Computed values

* gaseous Zr(OMe)3, name: trimethoxozirconium: B2GP-PLYP-D3(BJ)//ωB97X-D3(BJ) (remark: not checked against measurements) vertical ionization energy 6.02 eV, adiabatic ionization energy 5.82 eV, vertical electron affinity 0.25 eV, adiabatic electron affinity 0.30 eV, anion vertical detachment energy 0.31 eV
* gallium nitride, vacancy–F defect pair (Vac$_\text{Ga}$–F$_\text{N}$), charge +1, spin 1, about Cs symmetry, nucleus: N with 3 Ga at 1.92 to 1.93 Å, with the most spin, mean of 2 alike: HSE06 (remark: the ground state is unsure) net p spin on the atom (in its PAW sphere) 0.530 electrons
* dissociation of MoBr(CO)₄ into Mo(CO)₄ and Br in the gas phase: r2SCAN-D4//ωB97X-D3(BJ) (remark: not checked against measurements) bond dissociation energy at 0 K 2.58 eV
* gas-phase dissociative electron attachment e⁻ + BMe2(NH2) → BMe(NH2)⁻ + CH3: B2GP-PLYP-D3(BJ)//ωB97X-D3(BJ) (remark: not checked against measurements) thermochemical threshold energy at 0 K 4.41 eV
* parallel bilayer of SnS2 on ZrS2 in AbC CaB stacking, sites lettered from the bottom, anions in capitals, strained to a common lattice: rev-vdW-DF2 (remark: not checked against measurements) electrostatic potential step (vacuum above minus below) 127.1 mV
* PZT 50/50 [#160], C interstitial: HSE06 (remark: a lower state may be missing; the host's gap is unsure; this method missed its lab check) transition level above valence band (+4/-2) 2.65 eV, transition level below conduction band (+4/-2) 1.28 eV
* an isolated pair of neutral Cl and Ti atoms, lowest electronic state found, head-on collision, by centre-of-mass energy: scalar-relativistic r2SCAN (remark: not checked against measurements) distance of closest approach (at 1000 eV) 0.4658 Å, distance of closest approach (at 3000 eV) 0.3046 Å
* vacant O site in amorphous In–Ga–Zn oxide (In:Ga:Zn = 2:1:3), mean over O sites bonded to 2 Ga + 1 Zn: r²SCAN (remark: a learned potential made the glass; not checked against measurements) energy relative to the average O site (charge +2) 0.05 eV
* tungsten diselenide [#194], 2H polytype, in tension along [0001], other stresses relaxed: r2SCAN+rVV10 true tensile stress (at 1% tensile strain) 0.43 GPa, true tensile stress (at 2.5% tensile strain) 0.90 GPa, true tensile stress (at 5% tensile strain) 1.36 GPa, true tensile stress (at 7.5% tensile strain) 1.62 GPa, true tensile stress (at 8.8% tensile strain) 1.71 GPa, true tensile stress (at 9.4% tensile strain) 1.70 GPa
* gas-phase reaction [Mg(tBu)2]2 → 2 Mg(tBu)2: a collision-limit estimate on PBE0-D3(BJ) (remark: not checked against measurements) log10 of an upper bound on the high-pressure rate constant in s⁻¹ (200 °C) 6.4, log10 of an upper bound on the high-pressure rate constant in s⁻¹ (300 °C) 8.8, log10 of an upper bound on the high-pressure rate constant in s⁻¹ (400 °C) 10.4
* a-In-Ga-O (cation ratio In:Ga = 1:5), Ga atom (neighbours O at 1.88, 1.89, 1.94, 1.98 and 1.99 Å; nearest metal Ga at 2.80 Å; 2.9 Å from the defect) at interstitial H (charge 0; as H on metal; nearest metals Ga at 2.1 Å, Ga at 2.2 Å, Ga at 2.9 Å, Ga at 2.9 Å and In at 3.1 Å): r²SCAN (remark: a learned potential made the glass; the structure isn't a minimum in HSE06; this method's Ga and In couplings were 30 to 70% too small in two measured radicals; the isotropic part lacks core polarization; this form is never the stable one in HSE06) isotropic ⁶⁹Ga hyperfine coupling -27.6 MHz, principal ⁶⁹Ga hyperfine value (smallest in size) -26.9 MHz, principal ⁶⁹Ga hyperfine value (middle in size) -27.8 MHz, principal ⁶⁹Ga hyperfine value (largest in size) -28.0 MHz
* gaseous CFCl2I, name: dichlorofluoroiodomethane: r2SCAN-D4//ωB97X-D3(BJ) (remark: not checked against measurements) vertical electron affinity 0.66 eV, adiabatic electron affinity 1.85 eV, anion vertical detachment energy 2.72 eV
* amorphous In-Ga oxide (In:Ga = 1:1), O atom (bonded to 4 In; 3.19 Å from the defect) at an O vacancy (charge +2; the missing O was bonded to 4 In; nearest metals In at 2.1 Å, In at 2.2 Å, In at 2.5 Å, In at 2.7 Å and Ga at 3.7 Å): LAK on r2SCAN geometries (remark: such values missed their lab check; a learned potential made the glass) quadrupole coupling C_Q of ¹⁷O 3.61 MHz
* titanium nitride [#225], Pd-for-N substitution: optB86b-vdW on r2SCAN geometries (remark: not checked against measurements) solution energy (against bulk Pd and N2) 6.78 eV
* LiSr$_{2}$Ge$_{3}$ [#58], r2SCAN structure, axes c < a < b: HSE06 + Boltzmann transport with a constant mean free path (remark: not checked against measurements) transverse orbital magnetoresistance Δρ/ρ (averaged over three axes, with field times mean free path at 100 T nm) 1.5 %, transverse orbital magnetoresistance Δρ/ρ (averaged over three axes, with field times mean free path at 1000 T nm) 77 %, longitudinal orbital magnetoresistance Δρ/ρ (averaged over three axes, with field times mean free path at 100 T nm) 0.87 %, longitudinal orbital magnetoresistance Δρ/ρ (averaged over three axes, with field times mean free path at 1000 T nm) 20 %
* Mo(110), with half a layer of O in threefold hollows (2×1), surface Mo atom (bonded to O and 10 Mo, and to Cl of the adsorbate; 1.1 Å below the adsorbate-free surface's top heavy atom; one of 2 alike) beside intact adsorbed AlCl3, coverage 0.89 per nm²: RPBE ΔSCF on r2SCAN+rVV10 geometries (remark: its lab check passed, but had no case like this; at best metastable, as a reacted form is lower) core-level Mo 3d5/2 binding energy (from the Fermi level, calibrated to one measured line) 227.89 eV, core-level Mo 3d5/2 binding-energy shift (relative to the substrate's own line) 0.00 eV
* CuSe2 [Pa-3], r2SCAN structure: r2SCAN + SOC + Boltzmann transport with a constant mean free path (remark: the same calculation in r2SCAN missed its lab check) apparent carrier density from the size of the mean Hall coefficient at 295 K 3.03 ×10²² cm⁻³, Hall mobility at 295 K per nm of mean free path 1.33 cm²/(V s)
* intermediate in the aqueous cleavage of the Si-F bond of Si(SiH3)3-F (a cluster model of silicon after a halogen's etch) by water (helped by NH3), 3 further explicit waters, etchant at 1 mol/L, associative path; at this point: adduct: B3LYP-D4/C-PCM Si-F distance (bond to the leaving group) 2.093 Å, Si-O distance (new bond) 1.780 Å, angle between the new bond and the bond to the leaving group 176 degrees
* InGaZnO$_{4}$ with an amorphous structure, Ga atom (with a share of the trapped electrons; neighbours O at 1.85, 1.86 and 1.93 Å; nearest metal Zn at 2.50 Å; 2.21 Å from the defect) at interstitial H (charge -1; as a hydroxyl; nearest metals Ga at 2.2 Å, Zn at 2.3 Å, Ga at 2.7 Å, Ga at 2.7 Å and In at 3.0 Å): LAK ΔSCF on r2SCAN geometries (remark: not checked against measurements; a learned potential made the glass; metals trap two of the electrons, and in HSE06 such forms are almost never as stable as charge +1; without the cell's charged background, about 0.2 eV higher per unit of positive charge) core-level Ga 2p binding-energy shift (relative to its element's mean in the defect-free film) -0.38 eV
* amorphous 4:2:3 indium-gallium-zinc oxide, O atom (bonded to 4 In at 2.11 to 2.29 Å), defect-free, quenched sample 5: LAK on r2SCAN geometries (remark: such values missed their lab check; a learned potential made the glass) quadrupole coupling C_Q of ¹⁷O -2.03 MHz
* reaction of NH$_{2}$OH, via its O atom, with the HfO$_{2}$ cluster model Hf(OH)$_{3}$-OHf(OH)$_{3}$ that breaks the Hf–O bond in aqueous solution, 3 further explicit waters, etchant at 1 mol/L, a path on which the metal first binds the new group: ωB97M-V/C-PCM//B3LYP-D4 (remark: this method missed its lab check; includes the metal's uptake of water; the metal may hold too few waters; forms with a further bridge, which can be much lower, were left out) Gibbs energy of the reactant complex relative to the separated reactants (25 °C) -133.9 kJ/mol, Gibbs energy of the first transition state relative to the separated reactants (Hf-O forms and H transfer, 25 °C) -72.2 kJ/mol, Gibbs energy of the first intermediate relative to the separated reactants (with the bond whole and a new group other than water on the metal, 25 °C) -118.9 kJ/mol, Gibbs energy of the second transition state relative to the separated reactants (H transfer, 25 °C) -99.7 kJ/mol, Gibbs energy of the second intermediate relative to the separated reactants (with the bond whole and a new group other than water on the metal, 25 °C) -133.8 kJ/mol, Gibbs energy of the third transition state relative to the separated reactants (Hf-O breaks, 25 °C) -65.1 kJ/mol
* dissociative electron capture by gaseous SnBr$_{2}$I to give SnBr$_{2}$ + I⁻: PBE0-D3(BJ)//ωB97X-D3(BJ) (remark: not checked against measurements) thermochemical threshold energy at 0 K -1.97 eV
* amorphous WO3 with 4.1 OH per nm² (a model of tungsten's native oxide), MoO2Cl2 adsorbed on a full inhibitor layer of butanethiol (bound by BuSH + OH* → C4H9S* + H2O; 4.1 per nm²), 1.46 nm² cell: transition-state theory on optB88-vdW//r2SCAN+rVV10 (remark: not checked against measurements; one patch of a glass that a learned potential made; with estimated vibrations) Arrhenius activation energy of molecular desorption (400 °C) 0.83 eV, log10 of the rate constant of molecular desorption in s⁻¹ (250 °C) 9.7, log10 of the rate constant of molecular desorption in s⁻¹ (400 °C) 11.5, log10 of the rate constant of molecular desorption in s⁻¹ (550 °C) 12.6
* the gas-phase dissociation TaO2F → TaO2 + F: PBE0-D3(BJ)//ωB97X-D3(BJ) (remark: not checked against measurements) bond dissociation energy at 0 K 5.82 eV
* alpha-alumina [#167], vacancy–N defect pair (Vac$_\text{Al}$–N$_\text{O}$), charge +4, C1 symmetry, local vibrational mode: the highest of 3, mainly a stretch of O-N: HSE06 at r2SCAN's lattice (remark: its lab check passed, but had no case like this) harmonic wavenumber 1704 cm-1
* aqueous species Ga(C$_{6}$H$_{5}$N$_{3}$)(OH)(H$_{2}$O)$_{4}$²⁺, octahedral, singlet, ligand bound by 1 ring N, protonated at ring N; ligand, in any protonation state: benzotriazole: ωB97M-V/SMD//B3LYP-D4 with no outer waters intrinsic atomic orbital charge on Ga 1.32 e, intrinsic atomic orbital charge on the benzotriazole ligand 0.33 e, intrinsic atomic orbital charge on the hydroxide ligand -0.55 e, mean intrinsic atomic orbital charge per water ligand 0.22 e, intrinsic atomic orbital charge on the most positive H 0.449 e
* monoclinic gallium oxide, H–Ca defect pair (H$_\text{i}$–Ca$_\text{Ga}$), charge 0, at a 6-fold site of Ga, C1 symmetry, local vibrational mode: the 2nd highest of 3, a bend or wag of H across its bond to O: r²SCAN isotope shift of the harmonic wavenumber (D in place of the defect's H) -364.2 cm-1, harmonic H/D wavenumber ratio (D in place of the defect's H) 1.383, isotope shift of the harmonic wavenumber (¹⁸O in place of ¹⁶O at an O 1.00 Å from the defect's H) -2.1 cm-1
* a-In-Zn-O (cation ratio In:Zn = 2:1), In atom (bonded to 5 O; 3.51 Å from the defect) at an O vacancy (charge +2; the missing O was bonded to 3 In; nearest metals In at 2.1 Å, In at 2.6 Å, In at 3.4 Å, In at 3.5 Å and In at 3.5 Å): r²SCAN (remark: not checked against measurements; a learned potential made the glass; without the cell's charged background, about 0.2 eV higher per unit of positive charge; with the core hole its sign may differ) initial-state In 1s binding-energy shift (relative to its element's mean in the defect-free film) 0.31 eV, initial-state In 1s binding-energy shift (relative to the same atom without the defect) 0.00 eV
* substitutional defect Ge_Sn in an unsupported SnO sheet one monolayer thick: HSE06 (remark: such sites, shapes and spins missed their lab check) net spin moment (charge -2) 0.0 μB, distance from the Ge atom to its nearest neighbour, O (charge -2) 1.85 Å, Bader charge of the Ge atom (charge -2) 1.30 e
* one Co atom on free-standing graphene with a single C vacancy, at 4% biaxial tension: rev-vdW-DF2 on r2SCAN+rVV10 geometries (remark: not checked against measurements; leaving the opening costs more) barrier to pass through the sheet from where it lands 1.40 eV
* reaction Ru(Me-amd)2* → Ru(Me-amd)* + Me-amd* on Al-terminated RuAl(100), Me-amd: N,N'-dimethylacetamidinate: r2SCAN+rVV10//rev-vdW-DF2 (remark: the same calculation in rev-vdW-DF2 missed its lab check; the saddle has no imaginary mode on a rigid slab; the saddle is mainly another motion than the bond's breaking) activation barrier from the adsorbed reactant 1.54 eV
* alpha-quartz silica, As–As defect pair (As$_\text{Si}$–As$_\text{Si}$), charge +1, spin 1/2, about C1 symmetry, nucleus: O with 1 Si at 1.65 Å and 1 As at 1.78 Å, 1.78 Å from the atom with the most spin: r2SCAN on HSE06 geometries (remark: this charge is never the stable one; in a test radical the isotropic part was over 25% off the all-electron value) isotropic ¹⁷O hyperfine coupling a -74.6 MHz, axial ¹⁷O hyperfine coupling b (A∥ = a + 2b) -41.2 MHz